First-principles data

MACE-MPA-0 (machine-learned potential) gives cubic Ba2CrNbO6 (space group Fm-3m, cubic) (remark: not the ground state) a shear modulus (Hill average) of 83.51 GPa, a Young's modulus (Hill average) of 211.3 GPa, an elastic constant C11 of 249.8 GPa, an elastic constant C12 of 100.3 GPa, an elastic constant C44 of 89.92 GPa and a Poisson's ratio (Hill average) of 0.265. DFT-PBEsol gives orthorhombic CdHgZn2Se4 (space group Amm2, orthorhombic) a shear modulus (Hill average) of 20.41 GPa, a Young's modulus (Hill average) of 54.79 GPa, a Poisson's ratio (Hill average) of 0.342, a longitudinal speed of sound in a polycrystal of 3.691 km/s and a transverse speed of sound in a polycrystal of 1.808 km/s. PET-OMat-S (machine-learned potential) predicts that orthorhombic Ag2GeS2Se (space group Cmc2_1, orthorhombic) has a shear modulus (Hill average) of 15.02 GPa, a Young's modulus (Hill average) of 40.86 GPa, a Poisson's ratio (Hill average) of 0.360, a longitudinal speed of sound in a polycrystal of 3.732 km/s, a transverse speed of sound in a polycrystal of 1.743 km/s and an elastic Debye temperature of 202.1 K. MACE-MPA-0 (machine-learned potential) gives hexagonal VIrCo (space group P6_3/mmc, hexagonal) a shear modulus (Hill average) of 134.2 GPa, a Young's modulus (Hill average) of 344.2 GPa, an elastic constant C11 of 436.0 GPa, an elastic constant C12 of 170.8 GPa, an elastic constant C13 of 142.2 GPa and an elastic constant C33 of 606.8 GPa. BEEF-vdW predicts that tetragonal ZnAl2SnN4 (space group I-42m, tetragonal) has a shear modulus (Hill average) of 89.30 GPa, a Young's modulus (Hill average) of 225.7 GPa, an elastic constant C11 of 225.8 GPa, an elastic constant C12 of 124.8 GPa and an elastic constant C13 of 124.4 GPa. MACE-MPA-0 (machine-learned potential) predicts that Sc4HfZrIn2 (space group I4/mmm) has a shear modulus (Hill average) of 41.65 GPa, a Young's modulus (Hill average) of 105.5 GPa, a highest zone-centre vibration of the computed cell of 209.1 cm⁻¹, an energy of mixing from Sc2ZrIn and Sc2HfIn in the P4/mmm structure of -0.269 meV/atom, a Poisson's ratio (Hill average) of 0.267 and a longitudinal speed of sound in a polycrystal of 4.619 km/s. PET-MAD-S 1.6 (machine-learned potential) predicts that trigonal SrLaZn2Sb2 (space group P-3m1, trigonal) has a shear modulus (Hill average) of 31.16 GPa, a Young's modulus (Hill average) of 76.69 GPa, an elastic constant C11 of 98.21 GPa, an elastic constant C12 of 27.80 GPa, an elastic constant C13 of 28.14 GPa and an elastic constant C33 of 68.16 GPa. DFT-PBEsol gives monoclinic Sc2TaNbO8 (space group C2, monoclinic) a shear modulus (Hill average) of 62.10 GPa, a Young's modulus (Hill average) of 165.8 GPa, a highest zone-centre vibration of the computed cell of 801.2 cm⁻¹, an energy of mixing from ScTaO4 and ScNbO4 in the C2/c structure of 0.142 meV/atom, a Poisson's ratio (Hill average) of 0.335 and a longitudinal speed of sound in a polycrystal of 6.310 km/s. PET-OMat-S (machine-learned potential) predicts that orthorhombic SrScPt2Ga4 (space group Amm2, orthorhombic) has a shear modulus (Hill average) of 32.01 GPa, a Young's modulus (Hill average) of 84.51 GPa, a Poisson's ratio (Hill average) of 0.320, a longitudinal speed of sound in a polycrystal of 3.730 km/s, a transverse speed of sound in a polycrystal of 1.918 km/s and an elastic Debye temperature of 239.1 K. PET-OMat-S (machine-learned potential) gives triclinic Cd2SnSiAsSb3 (space group P1, triclinic) a shear modulus (Hill average) of 19.63 GPa, a Young's modulus (Hill average) of 50.82 GPa, a highest zone-centre vibration of the computed cell of 326.2 cm⁻¹, an energy of mixing from Cd2Sn2AsSb3 and Cd2Si2AsSb3 in the C2 structure of 1.984 meV/atom, a Poisson's ratio (Hill average) of 0.294 and a longitudinal speed of sound in a polycrystal of 3.579 km/s. PET-MAD-S 1.6+D3(BJ) (machine-learned potential) gives VNIBr3 (space group P-1) a shear modulus (Hill average) of 7.38 GPa, a Young's modulus (Hill average) of 18.88 GPa and a Poisson's ratio (Hill average) of 0.278. DFT-PBEsol predicts that CsCaCO3F (space group P-6m2) has a shear modulus (Hill average) of 20.62 GPa, a Young's modulus (Hill average) of 54.78 GPa, an elastic constant C11 of 82.03 GPa, an elastic constant C12 of 35.83 GPa and an elastic constant C13 of 39.26 GPa. MACE-MPA-0 (machine-learned potential) predicts that monoclinic PtAl6 (space group C2/m, monoclinic) has a shear modulus (Hill average) of 25.75 GPa, a Young's modulus (Hill average) of 71.16 GPa, a Poisson's ratio (Hill average) of 0.382, a longitudinal speed of sound in a polycrystal of 5.010 km/s, a transverse speed of sound in a polycrystal of 2.192 km/s and an elastic Debye temperature of 293.7 K. DFT-PBEsol gives trigonal MgHg2Cd3S3Te3 (space group P31m, trigonal) a shear modulus (Hill average) of 13.49 GPa, a Young's modulus (Hill average) of 36.97 GPa, a highest zone-centre vibration of the computed cell of 360.3 cm⁻¹, an energy of mixing from MgCdSTe and HgCdSTe in the P3m1 structure of 0.349 meV/atom, a Poisson's ratio (Hill average) of 0.370 and a longitudinal speed of sound in a polycrystal of 3.332 km/s. PET-OMat-S (machine-learned potential) gives cubic Y4As3N (space group Pm-3m, cubic) a shear modulus (Hill average) of 55.37 GPa, a Young's modulus (Hill average) of 134.5 GPa, a highest zone-centre vibration of the computed cell of 229.8 cm⁻¹, a Poisson's ratio (Hill average) of 0.214, a longitudinal speed of sound in a polycrystal of 5.269 km/s and a transverse speed of sound in a polycrystal of 3.178 km/s. PET-OMat-S (machine-learned potential) gives orthorhombic TiTaRu2 (space group Cmcm, orthorhombic) a shear modulus (Hill average) of 70.59 GPa, a Young's modulus (Hill average) of 191.8 GPa, a Poisson's ratio (Hill average) of 0.358, a longitudinal speed of sound in a polycrystal of 5.231 km/s, a transverse speed of sound in a polycrystal of 2.457 km/s and an elastic Debye temperature of 331.7 K.